Within r2SCAN, TlGa<sub>2</sub>F<sub>9</sub> (space group P321) is found to have a shortest Ga–F bond length of 1.89 Å and a shortest Tl–F bond length of 2.17 Å. Within r2SCAN, Mg3TiAu4 (space group Pmmm) is found to have a bulk modulus B<sub>0</sub> of 103 GPa. CsBSe<sub>2</sub> (space group C2/c) was studied in r2SCAN+rVV10, where its EFG tensor eigenvalue V<sub>zz</sub> for Cs equals 5.53 ×10²¹ V/m², its quadrupole asymmetry parameter for cesium equals 0.28, its absolute value of the nuclear quadrupole coupling constant of cesium equals 0.459 MHz, its max. NQR freq. (Cs) equals 0.098 MHz, its EFG tensor eigenvalue V<sub>zz</sub> for B equals 0.156 ×10²¹ V/m² and its quadrupole asymmetry parameter for boron equals 0.60. Within r2SCAN, Tb<sub>3</sub>Si<sub>2</sub>S<sub>8</sub>I (space group C2/c) (remark: 4f levels left out) is found to have a theoretical bandgap energy of 2.9 eV. Sc<sub>3</sub>CuAl<sub>3</sub>Si<sub>2</sub> (space group P-62m) was studied in r2SCAN, where its per-atom electron population of the occupied Si(3p) states equals 3.2 and its DOS-weighted average of E − E<sub>F</sub> over occupied Si 3p states equals -3.34 eV. Within r2SCAN, ZnGa<sub>3</sub> (space group P4/mmm) is found to have an elastic tensor component C<sub>11</sub> of 74.2 GPa, an elastic tensor component C<sub>12</sub> of 63.4 GPa, an elastic tensor component C<sub>13</sub> of 56.3 GPa, an elastic tensor component C<sub>33</sub> of 70.4 GPa, an elastic tensor component C<sub>44</sub> of 3.8 GPa and an elastic tensor component C<sub>66</sub> of 13.6 GPa. KNa<sub>2</sub>Tl<sub>3</sub>Br<sub>6</sub> (space group C2/m) was studied in r2SCAN+rVV10, where its mean net atomic charge of K from Bader analysis equals 0.83 e, its mean net atomic charge of Na from Bader analysis equals 0.88 e, its mean net atomic charge of Tl from Bader analysis equals 0.67 e and its mean net atomic charge of Br from Bader analysis equals -0.76 e. Within r2SCAN, DyTiSi (space group P4/nmm) is found to have an EFG tensor eigenvalue V<sub>zz</sub> for Ti of -0.96 ×10²¹ V/m², a quadrupole asymmetry parameter for titanium of 0.16, an absolute value of the nuclear quadrupole coupling constant of titanium of 5.73 MHz, a max. NQR freq. (Ti) of 1.23 MHz, an EFG tensor eigenvalue V<sub>zz</sub> for Si of 0.58 ×10²¹ V/m² and a quadrupole asymmetry parameter for silicon of 0.00. Sc2Mg2Cu3 (space group R-3m) was studied in r2SCAN, where its mean net atomic charge of Sc from Bader analysis equals 1.48 e, its mean net atomic charge of Mg from Bader analysis equals 1.38 e and its mean net atomic charge of Cu from Bader analysis equals -1.91 e. Within r2SCAN+rVV10, KGe2Cl6 (space group C2/m) is found to have a mean Bader basin volume V<sub>Bader</sub> of K of 21.0 Å^3, a mean Bader basin volume V<sub>Bader</sub> of Ge of 16.8 Å^3 and a mean Bader basin volume V<sub>Bader</sub> of Cl of 32.6 Å^3. Within r2SCAN+rVV10, Cu(CO)(HSO4) (space group P21/c) is found to have an energy above the convex hull of 146 meV per atom, a cohesive energy E<sub>c</sub> of 4.56 eV/atom and a crystallographic density D<sub>x</sub> of 2.76 g/cm³. Within r2SCAN+rVV10 shifted to the HSE06 gap, Na<sub>3</sub>Ba<sub>3</sub>SbAs<sub>2</sub> (space group P-62m) is found to have a long-wavelength refractive index of 2.81, an optical dielectric constant of 7.92, a n(589 nm) of 3.47, a double refraction at long wavelengths of 0.003, a refractive-index anisotropy at 589 nm of 0.292 and a direct-transition absorption onset at α = 1 × 10⁴ cm⁻¹ of 1.60 eV.